{"compound": "the reaction AlH(Me-amd)* → Al(Me-amd)* + H* on Al/Cu-terminated θ-CuAl2(101)", "system": "Me-amd: N,N'-dimethylacetamidinate", "method": "RPBE//rev-vdW-DF2", "activation barrier from the adsorbed reactant [eV]": 0.15}
{"compound": "reaction Ru(EtCp)2* → Ru(EtCp)* + (EtCp)* on Ru(0001) precovered with 3.8 CO per nm²", "system": "surface cell area 1.59 nm²", "method": "r2SCAN+rVV10//rev-vdW-DF2", "remark": "the same calculation in rev-vdW-DF2 missed its lab check on clean surfaces' barriers; the saddle is mainly another motion than the bond's breaking", "activation barrier from the adsorbed reactant [eV]": 1.23}
{"compound": "elementary step Si₃H₈* → SiH₃SiHSiH₃* + H* on the Si termination of tetragonal MoSi₂(112) at 8.1 nm⁻² Cl precoverage", "system": "surface cell area 1.24 nm²", "method": "RPBE//rev-vdW-DF2", "remark": "the surface itself rearranges; the layer has a lower arrangement that the search missed; the layer rearranges into a higher form than its reference, and a lower one may exist; may include a further rebuilding of the surface; the reactant is unbound in this method, so this means little", "activation barrier from the adsorbed reactant [eV]": 2.55}
{"compound": "the reaction Ni(dmap)2* → Ni(CH3N(CH3)CH2C(CH3)O)(dmap)* + H* on Al/Ni-terminated NiAl(110) precovered with 1.2 dmap per nm²", "system": "1.64 nm² cell, dmap: 1-dimethylamino-2-propoxide", "method": "optB88-vdW//rev-vdW-DF2", "remark": "the same calculation in rev-vdW-DF2 missed its lab check on clean surfaces' barriers; the layer has a lower arrangement that the search missed; the search may have missed a lower arrangement of the layer", "activation barrier from the adsorbed reactant [eV]": 1.47}
{"compound": "NH₂NH(ads) → NH₂(ads) + NH(ads) on Ir(100)", "method": "r2SCAN+rVV10//rev-vdW-DF2", "remark": "the same calculation in rev-vdW-DF2 missed its lab check", "activation barrier from the adsorbed reactant [eV]": 0.44}
{"compound": "the reaction Al(CH3CH(CH2)CH3)* → Al* + CH3CH(CH2)CH3* on Al/Cu-terminated η2-CuAl(001) (axes b < c < a)", "method": "RPBE//rev-vdW-DF2", "remark": "the barrier may be too low, as DFT didn't follow the whole path", "activation barrier from the adsorbed reactant [eV]": 0.62}
{"compound": "the reaction RhCl(PF3)2* → RhCl(PF3)* + PF3* on Rh(211) precovered with 5.6 Cl per nm²", "system": "1.78 nm² cell", "method": "r2SCAN+rVV10//rev-vdW-DF2", "remark": "the same calculation in rev-vdW-DF2 missed its lab check on clean surfaces' barriers; a bond is so stretched that an adsorbate may be little more than its pieces; an adsorbed state may be short-lived; it may split as it lands; the slab's lower magnetic state isn't used", "activation barrier from the adsorbed reactant [eV]": 0.05}
{"compound": "elementary step AlHCl₂* → AlHCl* + Cl* on D0₂₃-type ZrAl₃(110) with Al termination", "method": "optB88-vdW//rev-vdW-DF2", "remark": "the same calculation in rev-vdW-DF2 missed its lab check", "activation barrier from the adsorbed reactant [eV]": 0.28, "energy of the transition state relative to the gas-phase reactant [eV]": -1.83}
{"compound": "surface reaction CH₃CHCHC(CH₃)O_ads → CH₃CCHC(CH₃)O_ads + H_ads on RuAl(110), Al/Ru termination", "method": "optB88-vdW//rev-vdW-DF2", "remark": "the same calculation in rev-vdW-DF2 missed its lab check", "activation barrier from the adsorbed reactant [eV]": 0.65, "energy of the transition state relative to the gas-phase reactant [eV]": -1.74}
{"compound": "the reaction Co(iPr-dad)2* → Co(CH3CH(CH3)NCHCNCH(CH3)CH3)(iPr-dad)* + H* on Co/Si-terminated CoSi(100) precovered with 0.6 iPr-dad per nm²", "system": "1.56 nm² cell, iPr-dad: 1,4-diisopropyl-1,4-diazabutadiene", "method": "r2SCAN+rVV10//rev-vdW-DF2", "remark": "the same calculation in rev-vdW-DF2 missed its lab check on clean surfaces' barriers; the energy of spin polarization is rev-vdW-DF2's; the slab's lower magnetic state isn't used", "activation barrier from the adsorbed reactant [eV]": 0.55, "energy of the transition state less that on the clean surface, both relative to the gas [eV]": 0.23}
{"compound": "surface reaction CH₃OH_ads → CH₂OH_ads + H_ads on HfN(100), Hf/N termination", "method": "RPBE//rev-vdW-DF2", "activation barrier from the adsorbed reactant [eV]": 1.62, "energy of the transition state relative to the gas-phase reactant [eV]": 1.31}
{"compound": "surface reaction CH₂CHCCH_ads → CH₂CHCC_ads + H_ads on Ti₅Si₃(0001), Si/Ti termination", "method": "rev-vdW-DF2", "remark": "this method missed its lab check; the program warned about an electronic state", "activation barrier from the adsorbed reactant [eV]": 1.41, "energy of the transition state relative to the gas-phase reactant [eV]": -3.28}
{"compound": "the reaction CH3CH(CH3)NH* → CH3CH(CH3)N* + H* on Ni/Si-terminated NiSi(010) (axes b < a < c)", "method": "RPBE//rev-vdW-DF2", "activation barrier from the adsorbed reactant [eV]": 1.12}
{"compound": "the reaction AlI3* → AlI2* + I* on Al-terminated γ-TiAl(110) precovered with 17.5 F per nm²", "system": "1.37 nm² cell", "method": "r2SCAN+rVV10//rev-vdW-DF2", "remark": "the same calculation in rev-vdW-DF2 missed its lab check on clean surfaces' barriers; the surface itself rearranges; the layer rearranges into a higher form than its reference, and a lower one may exist; it may split as it lands; the layer has a lower arrangement that the search missed; the layer rearranges into a lower form than its reference; the search may have missed a lower arrangement of the layer; may include a further rebuilding of the surface; the path may rise further; only an estimate, as no saddle converged; the slab's lower magnetic state isn't used", "activation barrier from the adsorbed reactant [eV]": 0.28}
{"compound": "surface reaction Ta(HI)NI₃* → TaNI₃* + HI* on the N termination of ε-phase TaN(101̄1)", "method": "rev-vdW-DF2", "remark": "this method missed its lab check; only an estimate, as no saddle converged", "activation barrier from the adsorbed reactant [eV]": 0.61}
{"compound": "reaction MoCp(CO)2(NO)* → Mo(cyclo[CCHCHCHCH])(CO)2(NO)* + H* on Mo(321) precovered with 6.6 CO per nm²", "system": "surface cell area 1.67 nm²", "method": "rev-vdW-DF2", "remark": "this method missed its lab check on clean surfaces' barriers", "activation barrier from the adsorbed reactant [eV]": 1.78, "energy of the transition state relative to the gas-phase reactant [eV]": -3.22, "energy of the transition state less that on the clean surface, both relative to the gas [eV]": 1.92}
{"compound": "reaction Ni(CH2CHCH2)(Cp)* → Ni(cyclo[CCHCHCHCH])(CH2CHCH2)* + H* on Ni-terminated δ-Ni2Si(100) (axes b < a < c)", "method": "RPBE//rev-vdW-DF2", "remark": "an adsorbate's ring lies on the surface, and has nearly left its metal; close to its periodic image, so may depend on the cell's size; the barrier may be too low, as DFT didn't follow the whole path", "activation barrier from the adsorbed reactant [eV]": 1.56}
{"compound": "chlorine transfer to the surface (SiH₂Cl₂* → SiH₂Cl* + Cl*) on Si-terminated C54-TiSi₂(111) with an initial I adatom density of 5.9 nm⁻²", "system": "surface cell area 1.36 nm²", "method": "RPBE//rev-vdW-DF2", "remark": "the surface itself rearranges; the layer rearranges into a lower form than its reference; the layer has a lower arrangement that the search missed; counts from the reactant's rearranged layer; the saddle is mainly another motion than the bond's breaking; the reactant is unbound in this method, so this means little", "activation barrier from the adsorbed reactant [eV]": 1.92}
{"compound": "reaction ZrCpCl3* → ZrCl3* + (Cp)* on Si-terminated ZrSi2(021) (axes c < a < b)", "method": "rev-vdW-DF2", "remark": "this method missed its lab check", "activation barrier from the adsorbed reactant [eV]": 1.53, "energy of the transition state relative to the gas-phase reactant [eV]": -0.02}
{"compound": "the reaction cyclo[CH(SiCl)CHCHCHCH]* → cyclo[CH(Si)CHCHCHCH]* + Cl* on Si-terminated HfSi(210) (axes b < c < a)", "method": "rev-vdW-DF2", "remark": "this method missed its lab check", "activation barrier from the adsorbed reactant [eV]": 0.19}
{"compound": "reaction W((CH3)3CN)2(N(CH3)2)2* → W((CH3)3CN)2(N(CH3)2)* + N(CH3)2* on Si-terminated tetragonal WSi2(112)", "method": "optB88-vdW//rev-vdW-DF2", "remark": "the same calculation in rev-vdW-DF2 missed its lab check; the saddle has no imaginary mode on a rigid slab; the surface itself rearranges; the barrier may be too low, as DFT didn't follow the whole path", "activation barrier from the adsorbed reactant [eV]": 0.29, "energy of the transition state relative to the gas-phase reactant [eV]": -2.97}
{"compound": "the reaction Al(Me-amd)I* → Al(Me-amd)* + I* on Al-terminated Ni2Al3(10-11)", "system": "Me-amd: N,N'-dimethylacetamidinate", "method": "r2SCAN+rVV10//rev-vdW-DF2", "remark": "the same calculation in rev-vdW-DF2 missed its lab check", "activation barrier from the adsorbed reactant [eV]": 0.52}